Crystal & Space group & Case & Method & Remark & Result \\
\hline
Li$_2$SnN$_2$(10$\bar{1}$1) & P$\bar{3}$m1 & d$_{slab}$ = 10.0 Å & PBEsol & - & E$_{surf}$ 1.44 J/m² \\
β-LiAl(110) & - & d$_{slab}$ = 11.2 Å & PBE & - & WF 4.04 eV \\
Mn$_2$Fe$_3$(001) & C2/m & d$_{slab}$ = 4.4 Å & PBEsol & - & E$_{surf}$ 3.15 J/m² \\
In$_3$P$_2$Sb & I$\bar{4}$m2 & - & PBE & doubtful: it includes the strain energy of another functional's geometry & ΔH$_f$ -0.17 eV per atom \\
WMoN2 & P3m1 & (11-20) surface, 5.8 Å film & PET-OMAD-S (machine-learned potential) & - & E$_{surf}$ 1.60 J/m² \\
HfZrS$_4$ & P2/m & - & PET-MAD-S 1.6+D3(BJ) (machine-learned potential) & - & ΔH$_f$ -1.90 eV per atom \\
InAl$_6$ & - & slab model of the (100) surface, ≈14-Å-thick layer, film plane {221} in the underlying cubic frame, outermost Al exchanged for Sn & PBEsol & - & WF 4.09 eV \\
B$_2$NP(11$\bar{2}$0) & R3m & d$_{slab}$ = 7.2 Å & PBEsol & - & calculated minimum direct energy gap 0.803 eV \\